Crystal & Case & Method & Remark & Nuclear quadrupole interaction constant C_Q(¹¹⁵In) [MHz] \\
\hline
amorphous InGaZnO4 quenched at 270 K/ps & In atom (bonded to 6 O; 3.69 Å from the defect) at interstitial H (charge -1; as H on metal; nearest metals Ga at 1.6 Å, Zn at 2.5 Å, Zn at 2.8 Å, Ga at 3.1 Å and Ga at 3.2 Å) & HSE06 on r²SCAN geometries & such values missed their lab check, which had only other elements; a learned potential made the glass; usually not the lowest form at this charge; the sign means little, as η is near 1 & 171 \\